Ga–Sb bond cleavage in Ga(OH)2(H2O)-SbH2 (a cluster model of GaSb) by H3PO4 in aqueous solution, 3 additional explicit water molecules, 1 M etchant, pathway in which the metal first binds the incoming group
functional: ωB97M-V/SMD//B3LYP-D4
remark: this method missed its lab check; the metal has fewer neighbors than in many solids, so may react far more easily than its film; the metal may hold too few waters; ωB97M-V's barriers on metals are below measured ones
gas-phase electronic contribution to the activation free energy at 25 °C: 106.8 kJ mol⁻¹
contribution of implicit solvation to the free energy of activation at 25 °C: -3.0 kJ mol⁻¹
ZPE correction to the activation free energy at 25 °C: -16.0 kJ mol⁻¹
thermal enthalpy contribution to ΔG‡ at 25 °C: -2.6 kJ mol⁻¹
entropic contribution (−TΔS‡) to the Gibbs free energy of activation at 25 °C: 6.3 kJ mol⁻¹

Ca-doped polar orthorhombic HfO2 (Pca2₁) with Ca on 3.12% of cation sites and charge-compensating vacancies on 1.56% of O sites, (001) film, -1% epitaxial strain, one Hf31CaO63 SQS supercell
functional: PBEsol
remark: not checked against measurements
mean static dielectric constant at fixed strain: 21.3
low-frequency dielectric constant along the growth direction at constant strain: 22.2
average ion-clamped dielectric constant ε∞: 5.07
static dielectric constant along the long a axis at fixed strain: 19.1
strain-clamped static dielectric constant εbb: 22.7
ε33^S (static, polar axis c): 22.2

a free-standing (010) film of 6 cation layers cut from monoclinic (P21/c) HfO2, bare
functional: one-shot HSE06 on r2SCAN+rVV10 orbitals and geometries
remark: not checked against measurements; the k-mesh can miss a band edge
two-surface average ionization energy (IE): 9.11 eV
electron affinity referenced to the mean vacuum level of the two surfaces: 3.47 eV
calculated energy band gap (counting any surface states): 5.64 eV

Mo(CO)2* → Mo(CO)* + CO* on Si-terminated tetragonal MoSi2(112)
functional: harmonic transition-state theory on rev-vdW-DF2
remark: this method missed its lab check on barriers
log10 of the rate constant of the forward reaction in s⁻¹ at 200 °C: -3.9
log10 of the rate constant of the forward reaction in s⁻¹ at 300 °C: -1.0
log10 of the rate constant of the forward reaction in s⁻¹ at 400 °C: 1.0
base-10 logarithm of the per-site reverse rate constant in s⁻¹ at 300 °C and unit coverages: 9.5

amorphous InGaZnO4 (a-InGaZnO4), O atom (bonded to 1 In, 2 Ga and 1 Zn at 1.87 to 2.49 Å), pristine, quenched model 3
functional: r2SCAN
remark: such values missed their lab check; a learned potential made the glass; the sign means little, as η is near 1
¹⁷O quadrupolar coupling constant C_Q: 3.11 MHz
quadrupole asymmetry parameter η: 0.90

amorphous SiO2 with 4.1 OH per nm², reaction O-H* + RuO4 → O-RuO3(OH)* at a full inhibitor layer of methanesulfonic acid (bound by MeSO3H + OH* → CH3SO3* + H2O; 3.4 per nm²), 1.45 nm² cell, gas at 10 Pa
functional: transition-state theory on rev-vdW-DF2//r2SCAN+rVV10
remark: not checked against measurements; one patch of a glass that a learned potential made; the slab has a lower form; with estimated vibrations
log10 of the forward rate constant from the adsorbed state (s⁻¹) at 250 °C: -6.7

Ru_2/GaN(10-10) (clean surface), most stable cluster geometry obtained, surface reaction not included
functional: r2SCAN+rVV10
remark: this method missed its lab check
binding energy per atom relative to isolated adatoms (positive = bound): 1.10 eV
energy to remove one atom from the cluster as an isolated adatom: 2.19 eV
excess energy per atom relative to the bulk metal: 2.59 eV
average binding energy per atom of the supported cluster, free-atom reference (positive = bound): 4.08 eV

the aqueous equilibrium [Co(H2O)6]³⁺ + C3H4N2 ⇌ [Co(C3H4N2)(H2O)5]³⁺ + H2O, ligand, in any protonation state: pyrazole
functional: LC-ωPBE-D3(BJ)/SMD//B3LYP-D4 with no outer waters
remark: the same calculation in ωB97M-V/SMD missed its lab check; the method's mean absolute error on like measurements is 8.8 log units
decadic logarithm of the complexation constant at 25 °C: 9.0

Cu (space group Fm-3m), free-standing 1.86 nm thick (111) film, 9 atomic layers, with 9 N atoms/nm² adsorbed in an ordered layer on the top face, 300 K, current along [10-1]
functional: PBEsol on rescaled r2SCAN geometries
remark: not checked against measurements
conductance per unit width in the ballistic limit: 19.0 G₀/nm
conductance per unit cross-section in the ballistic limit: 0.796 ×10¹⁵ S/m²
area-normalized ballistic conductance relative to bulk: 0.673
conductivity normalised by its bulk value at the same constant τ: 0.479
ballistic conductance normalised by that of the bare film for the same transport direction: 0.666

amorphous InGaZnO_x (In/Ga/Zn molar ratio 1/1/2), H on metal at interstitial H (charge -1)
functional: HSE06 on r2SCAN geometries
remark: such values missed their lab check, which had only other elements; a learned potential made the glass; some sites include a lasting rearrangement of the glass; most sites probably have a lower form
mean magnitude of the ²H quadrupolar coupling constant C_Q over 21 sites: 0.064 MHz
smallest ²H NMR quadrupolar coupling magnitude C_Q in a set of 21 sites: 0.033 MHz
maximum magnitude of the ²H quadrupolar coupling constant C_Q over 21 sites: 0.110 MHz
site-to-site variation in the absolute ²H quadrupole coupling constant C_Q (1σ, 21 sites): 0.021 MHz
size of the quadrupole coupling C_Q of ²H (mean over the 4 sites where it's bonded to 1 Ga and 1 Zn): 0.074 MHz
size of the quadrupole coupling C_Q of ²H (mean over the 8 sites where it's bonded to 1 In and 1 Zn): 0.063 MHz

reaction MoH2Cp2(g) + 20 N2O(g) → Mo(s) + 10 CO2(g) + 6 H2(g) + 20 N2(g)
functional: optB88-vdW//rev-vdW-DF2
remark: this method missed its lab check, putting depositions too far uphill
reaction energy without zero-point or thermal corrections: -48.01 eV
ΔG_rxn (200 °C, each gas at 1 bar): -59.83 eV
ΔG_rxn (300 °C, each gas at 1 bar): -61.94 eV
ΔG_rxn (400 °C, each gas at 1 bar): -64.09 eV

self-supporting (112)-cut sheet of tetragonal anatase (I41/amd) TiO2 made up of 6 layers of cations, H2O uptake: 3 per 29 Å² per face
functional: HSE06 on r2SCAN+rVV10 geometries
remark: not checked against measurements; some molecules are loosely bound and turn easily; sensitive to the arrangement of H; the k-mesh can miss a band edge
electron affinity E_vac − EC (bulk EC, avg. of both faces): 4.16 eV